Computed values

According to r2SCAN+rVV10, a substrate-free ultrathin HfO2 film (polar orthorhombic Pmn21 parent phase, (110) orientation, 5 cation layers) (indexed on a 3.4 × 5.1 × 3.8 Å cell, bare) (remark: the same calculation in HSE06 missed its lab check; the k-mesh can miss a band edge) has an IP (bulk VBM, average of both sides) of 7.18 eV.